{"compound": "rhombohedral ZnGaAsS", "space_group": "R3m", "system": "point defect Li_Zn", "method": "derived from HSE06 and from a hydrogen-like model (on r²SCAN's band mass)", "impurity acceptor level depth, measured from the closest band edge [eV]": 0.04}
{"compound": "orthorhombic CaBiVO5", "space_group": "Pbca", "method": "r²SCAN+U", "surface V_O formation energy [eV]": 3.39}
{"compound": "rhombohedral BiCdO3", "space_group": "R3", "system": "(11-20) slab", "method": "r²SCAN+rVV10", "electron affinity at the semilocal level [eV]": 4.97, "IE (semilocal DFT) [eV]": 6.13}
{"compound": "hexagonal V5Si3N", "space_group": "P63/mcm", "method": "r²SCAN", "bulk modulus K [GPa]": 216}
{"compound": "triclinic Sc15TaW16N48", "space_group": "P1", "method": "r²SCAN", "volume [Å³ per atom]": 11.6}
{"compound": "orthorhombic Si2Se", "space_group": "Cmcm", "method": "r²SCAN", "ΔE_f [eV per atom]": -0.20}
{"compound": "orthorhombic Cs2Cd3Te4", "space_group": "Ibam", "system": "(0 0 1) slab", "method": "r²SCAN+rVV10", "E_vac − E_VBM [eV]": 3.09}
{"compound": "orthorhombic CaLaGe3", "space_group": "Cmcm", "system": "(1 7 0) slab", "method": "r²SCAN", "work function [eV]": 3.59}
{"compound": "hexagonal Sc3Hf2Sb3", "space_group": "P63/mcm", "system": "(10-12) slab", "method": "r²SCAN", "γ_surf [J/m2]": 1.29}
{"compound": "orthorhombic AgCuS", "space_group": "Cmcm", "method": "the study of doping limits (r²SCAN, against HSE06's band edges)", "E_CBM − E_pin for n-type doping [eV]": 0.57}
{"compound": "orthorhombic LiGe2N3", "space_group": "Cmc21", "method": "r²SCAN+rVV10", "volume [Å³ per atom]": 11.0}
{"compound": "RuAsTe", "space_group": "P21/c", "method": "r²SCANh", "calculated band-gap energy [eV]": 1.65}
{"compound": "orthorhombic ZnZrN2", "space_group": "Pna21", "method": "r²SCAN+rVV10", "ΔE_f [eV per atom]": -1.10}
{"compound": "Sr3MnN3", "space_group": "P63/m", "method": "r²SCAN", "theoretical density [g cm⁻³]": 4.49, "decomposition energy ΔE_d (compound minus competing phases) [meV per atom]": -26, "cohesive energy [eV per atom]": 4.17, "electronic DOS g(E_F) [per eV per atom]": 0.45}
{"compound": "trigonal ZrGe2O6", "space_group": "P-31m", "method": "r²SCAN", "theoretical density [g cm⁻³]": 5.85, "decomposition energy ΔE_d (compound minus competing phases) [meV per atom]": 32, "cohesive energy [eV per atom]": 5.80}
{"compound": "tetragonal CuPN2", "space_group": "I-42d", "system": "(2 1 3) slab", "method": "r²SCAN+rVV10", "remark": "may be polar", "γ_surf [J/m2]": 1.89}